Relaxed structures from a DFT study of the reaction Ga(CH3)3(g) + H* → Ga(CH3)2* + CH4(g) (exchange with a surface group; the molecule's C atom bonds to the surface group's H atom, and the rest of the molecule stays on the surface) at a surface N atom on H-covered InN(000-1)

They can include metastable forms and reference structures, such as a clean host or a free molecule. Learned potentials proposed many of the starting structures, and made any amorphous part.

A slab (C3GaH36In48N51), relaxed in r2SCAN+rVV10 with the first 45 atoms held:
139
Lattice="12.2549 0 0 -6.1275 10.6131 0 0 0 27.5" pbc="T T F"
H 3.659 0.852 6
H 9.687 2.743 6
H -1.092 3.481 6
H -2.468 4.389 6
H 3.56 6.281 6
H 5.036 7.019 6
H 3.659 7.927 6
H -2.567 9.818 6
H -1.092 10.556 6
N 4.085 0 6.337
N -2.042 3.538 6.337
N 4.085 7.075 6.337
H 10.213 0 6.707
H 1.021 1.769 6.707
H 7.149 1.769 6.707
H 4.085 3.538 6.707
H 1.021 5.307 6.707
H 7.149 5.307 6.707
H -2.043 7.075 6.707
H -5.106 8.844 6.707
H 1.021 8.844 6.707
In 4.085 0 8.457
In 10.213 0 8.457
In 1.021 1.769 8.457
In 7.149 1.769 8.457
In -2.042 3.538 8.457
In 4.085 3.538 8.457
In 1.021 5.307 8.457
In 7.149 5.307 8.457
In -2.043 7.075 8.457
In 4.085 7.075 8.457
In -5.106 8.844 8.457
In 1.021 8.844 8.457
N 2.042 0 9.145
N 8.17 0 9.145
N -1.021 1.769 9.145
N 5.106 1.769 9.145
N 2.042 3.538 9.145
N 8.17 3.538 9.145
N -1.021 5.307 9.145
N 5.106 5.307 9.145
N -4.085 7.075 9.145
N 2.042 7.075 9.145
N -1.021 8.844 9.145
N 5.106 8.844 9.145
In 2.052 -0.001 11.308
In -1.024 1.774 11.308
In 5.101 1.761 11.308
In 2.043 3.539 11.291
In 8.176 3.538 11.308
In -1.024 5.301 11.308
In 5.104 5.311 11.304
In -4.086 7.076 11.291
In 2.047 7.075 11.304
In 5.104 8.841 11.304
In -1.025 8.853 11.308
In 2.043 10.612 11.291
N 4.085 0 12.033
N 1.023 1.768 11.996
N 7.147 1.768 11.996
N -2.042 3.538 12.019
N 4.088 3.54 12.003
N 1.023 5.309 12.004
N 7.146 5.307 12.004
N -2.042 7.078 11.996
N 4.085 7.076 12.014
N 1.022 8.842 12.003
N 7.146 8.846 12.003
N 4.086 10.611 12.004
In 1.02 1.757 14.148
In 7.139 1.776 14.148
In -2.031 7.08 14.148
In 4.085 0 14.2
In 10.221 0 14.158
In -2.043 3.538 14.182
In 4.095 3.538 14.155
In 1.017 5.314 14.157
In 7.145 5.3 14.157
In 4.085 7.076 14.166
In 1.016 8.835 14.155
In -5.111 8.853 14.155
N 8.166 -0.001 14.86
N -1.012 1.76 14.859
N 5.111 1.782 14.88
N 2.045 3.535 14.86
N 8.157 3.534 14.859
N -1.018 5.319 14.859
N 5.104 5.309 14.883
N -4.083 7.079 14.86
N 2.046 7.077 14.883
N -1.012 8.833 14.88
N 5.105 8.84 14.884
N -4.099 10.611 14.88
In 8.165 0.005 16.992
In -1.053 1.844 17.027
In 2.041 3.531 16.992
In 8.251 3.529 17.027
In -1.07 5.241 17.027
In 5.087 5.352 17.037
In -4.077 7.077 16.992
In 2.091 7.069 17.037
In 5.077 8.805 17.038
In 5.065 1.705 17.051
In -1.055 8.912 17.051
In -4.009 10.609 17.051
N 10.216 0.013 17.625
N 1.009 5.303 17.624
N 7.158 5.297 17.625
N 4.085 0 17.734
N 1.02 1.762 17.667
N 7.144 1.775 17.667
N -2.042 3.538 17.718
N 4.085 3.546 17.674
N -2.035 7.078 17.668
N 1.028 8.84 17.674
N 7.141 8.841 17.674
N 4.085 7.075 17.786
H 10.206 0.001 18.645
H 1.025 5.3 18.645
H 7.152 5.314 18.645
H 1.019 1.784 18.689
H 7.164 1.764 18.689
H 4.065 3.558 18.695
H -2.054 7.066 18.689
H 7.142 8.817 18.696
H 1.049 8.851 18.696
Ga 4.083 7.073 19.826
H 5.733 5.016 20.169
H 2.344 5.122 20.195
H 6.64 6.545 20.2
H 1.476 6.673 20.174
H 5.036 9.531 20.182
H 3.257 9.551 20.185
C 5.693 6.068 20.475
C 2.407 6.179 20.474
C 4.14 8.97 20.475
H 5.655 6.065 21.569
H 2.427 6.209 21.569
H 4.144 8.941 21.569

A slab (C3GaH36In48N51), relaxed in r2SCAN+rVV10 with the first 45 atoms held:
139
Lattice="12.2549 0 0 -6.1275 10.6131 0 0 0 27.5" pbc="T T F"
H 3.659 0.852 6
H 9.687 2.743 6
H -1.092 3.481 6
H -2.468 4.389 6
H 3.56 6.281 6
H 5.036 7.019 6
H 3.659 7.927 6
H -2.567 9.818 6
H -1.092 10.556 6
N 4.085 0 6.337
N -2.042 3.538 6.337
N 4.085 7.075 6.337
H 10.213 0 6.707
H 1.021 1.769 6.707
H 7.149 1.769 6.707
H 4.085 3.538 6.707
H 1.021 5.307 6.707
H 7.149 5.307 6.707
H -2.043 7.075 6.707
H -5.106 8.844 6.707
H 1.021 8.844 6.707
In 4.085 0 8.457
In 10.213 0 8.457
In 1.021 1.769 8.457
In 7.149 1.769 8.457
In -2.042 3.538 8.457
In 4.085 3.538 8.457
In 1.021 5.307 8.457
In 7.149 5.307 8.457
In -2.043 7.075 8.457
In 4.085 7.075 8.457
In -5.106 8.844 8.457
In 1.021 8.844 8.457
N 2.042 0 9.145
N 8.17 0 9.145
N -1.021 1.769 9.145
N 5.106 1.769 9.145
N 2.042 3.538 9.145
N 8.17 3.538 9.145
N -1.021 5.307 9.145
N 5.106 5.307 9.145
N -4.085 7.075 9.145
N 2.042 7.075 9.145
N -1.021 8.844 9.145
N 5.106 8.844 9.145
In 2.05 0 11.308
In 8.172 0 11.291
In -1.025 1.774 11.308
In 5.101 1.762 11.308
In 2.044 3.538 11.291
In 8.177 3.538 11.308
In -1.024 5.299 11.307
In 5.104 5.311 11.304
In -4.087 7.076 11.291
In 2.047 7.075 11.305
In 5.103 8.84 11.303
In -1.025 8.853 11.307
N 4.084 0.001 12.029
N 1.022 1.769 11.998
N 7.148 1.769 11.995
N -2.042 3.537 12.023
N 4.087 3.54 12.005
N 1.023 5.308 12.003
N 7.146 5.307 12.003
N -2.041 7.076 11.992
N 4.086 7.076 12.017
N 1.022 8.843 12.001
N 7.145 8.846 12.004
N 4.088 10.61 12.006
In 7.141 1.779 14.147
In -2.028 7.077 14.143
In 4.083 0.001 14.195
In 1.017 1.759 14.15
In -2.042 3.536 14.187
In 4.095 3.539 14.158
In 1.017 5.312 14.156
In 7.143 5.3 14.155
In 4.086 7.075 14.169
In 1.017 8.839 14.153
In 7.139 8.854 14.156
In 4.097 10.61 14.16
N -4.081 7.078 14.849
N 8.17 0.003 14.857
N -1.014 1.757 14.869
N 5.112 1.781 14.876
N 2.044 3.536 14.863
N 8.157 3.537 14.863
N -1.017 5.317 14.863
N 5.106 5.309 14.89
N 2.043 7.077 14.876
N -1.013 8.834 14.871
N 5.104 8.838 14.898
N -4.1 10.611 14.875
In 8.17 0.015 16.988
In 5.066 1.702 17.047
In -1.057 1.837 17.038
In 2.042 3.529 16.996
In 8.25 3.535 17.03
In -1.064 5.237 17.032
In 5.084 5.348 17.046
In -4.066 7.082 16.977
In 2.079 7.073 17.029
In -1.058 8.915 17.041
In -4.011 10.611 17.044
In 5.073 8.793 17.056
N 10.214 0.003 17.65
N 1.014 5.301 17.634
N 7.161 5.313 17.633
N 1.026 8.853 17.649
N 4.082 -0.001 17.729
N 1.017 1.76 17.67
N 7.143 1.781 17.666
N 4.087 3.539 17.666
N 10.211 3.536 17.723
N -2.028 7.077 17.663
N 7.147 8.837 17.662
N 4.067 7.063 17.79
H 1.023 1.777 18.691
H 7.158 1.769 18.688
H 4.083 3.556 18.688
H 1.03 5.318 18.654
H 7.178 5.334 18.653
H -2.048 7.073 18.684
H 7.162 8.812 18.683
H 1.049 8.862 18.67
H 4.08 10.605 18.671
Ga 3.959 7.022 19.827
H 1.242 7.247 19.927
H 5.876 5.112 19.999
H 5.492 9.223 20.019
C 2.059 6.735 20.446
C 4.988 5.447 20.541
H 1.809 5.668 20.484
C 4.605 8.8 20.502
H 3.809 9.552 20.452
H 4.328 4.579 20.645
H 2.024 7.087 21.483
H 5.325 5.697 21.552
H 4.855 8.691 21.562

A slab (C2GaH32In48N51), relaxed in r2SCAN+rVV10 with the first 45 atoms held:
134
Lattice="12.2549 0 0 -6.1275 10.6131 0 0 0 27.5" pbc="T T F"
H 3.659 0.852 6
H 9.687 2.743 6
H -1.092 3.481 6
H -2.468 4.389 6
H 3.56 6.281 6
H 5.036 7.019 6
H 3.659 7.927 6
H -2.567 9.818 6
H -1.092 10.556 6
N 4.085 0 6.337
N -2.042 3.538 6.337
N 4.085 7.075 6.337
H 10.213 0 6.707
H 1.021 1.769 6.707
H 7.149 1.769 6.707
H 4.085 3.538 6.707
H 1.021 5.307 6.707
H 7.149 5.307 6.707
H -2.043 7.075 6.707
H -5.106 8.844 6.707
H 1.021 8.844 6.707
In 4.085 0 8.457
In 10.213 0 8.457
In 1.021 1.769 8.457
In 7.149 1.769 8.457
In -2.042 3.538 8.457
In 4.085 3.538 8.457
In 1.021 5.307 8.457
In 7.149 5.307 8.457
In -2.043 7.075 8.457
In 4.085 7.075 8.457
In -5.106 8.844 8.457
In 1.021 8.844 8.457
N 2.042 0 9.145
N 8.17 0 9.145
N -1.021 1.769 9.145
N 5.106 1.769 9.145
N 2.042 3.538 9.145
N 8.17 3.538 9.145
N -1.021 5.307 9.145
N 5.106 5.307 9.145
N -4.085 7.075 9.145
N 2.042 7.075 9.145
N -1.021 8.844 9.145
N 5.106 8.844 9.145
In 2.043 0.001 11.301
In 8.171 0 11.288
In -1.025 1.776 11.306
In 5.103 1.773 11.307
In 2.047 3.54 11.295
In 8.178 3.542 11.308
In -1.021 5.3 11.308
In 5.1 5.312 11.313
In 2.053 7.073 11.31
In 8.169 7.072 11.29
In -1.023 8.846 11.299
In 5.099 8.833 11.308
N 10.214 0 11.996
N 1.021 1.767 12
N 7.151 1.77 11.994
N -2.041 3.54 12.025
N 4.086 3.538 12.017
N 1.021 5.308 12.003
N 7.148 5.307 12.005
N -2.041 7.078 12.003
N 4.085 7.075 12.037
N -5.106 8.845 11.997
N 1.018 8.844 12.001
N -2.043 10.611 12
In 4.088 0.004 14.144
In 7.153 1.775 14.144
In 1.025 8.833 14.148
In 7.141 8.844 14.143
In 4.102 10.612 14.147
In 1.015 1.782 14.152
In -2.044 3.542 14.187
In 4.088 3.55 14.184
In 1.02 5.309 14.161
In 7.125 5.295 14.162
In -2.038 7.07 14.151
In 4.092 7.062 14.208
N 5.115 1.752 14.846
N 2.045 0 14.857
N 11.237 1.76 14.87
N 2.031 3.539 14.874
N 8.159 3.538 14.869
N -1.019 5.322 14.876
N 5.114 5.3 14.909
N -4.084 7.076 14.864
N 2.027 7.079 14.878
N -1.025 8.85 14.878
N 5.118 8.856 14.87
N 2.048 10.608 14.857
In 2.046 0.012 16.984
In 8.188 0.002 16.983
In -1.062 1.85 17.036
In 5.082 1.847 16.997
In 2.133 3.546 17.043
In 8.247 3.547 17.036
In -1.047 5.232 17.041
In 2.132 7.061 17.045
In 8.152 7.054 16.99
In 5.067 8.76 17.034
In -1.025 8.873 17.004
In 5.011 5.284 17.136
N 7.154 1.763 17.638
N 4.074 0.017 17.749
N 1.016 1.772 17.654
N -2.047 3.545 17.748
N 1.017 5.311 17.667
N 7.141 5.299 17.681
N -2.043 7.09 17.669
N 4.091 7.074 17.741
N -5.096 8.849 17.661
N 1.021 8.847 17.671
N 4.104 10.611 17.662
N 4.087 3.497 17.774
H 1.026 1.784 18.675
H 7.148 1.767 18.658
H 1.038 5.295 18.689
H 7.172 5.303 18.702
H -2.056 7.069 18.691
H -5.096 8.844 18.682
H 1.042 8.85 18.692
H 4.082 10.611 18.683
Ga 4.052 0.212 19.612
H 1.474 0.134 20.041
H 6.588 0.066 20.082
C 5.733 0.532 20.575
H 5.915 1.609 20.621
C -3.745 10.551 20.612
H -3.781 9.506 20.937
H 2.368 0.556 21.511
H 5.672 0.163 21.6
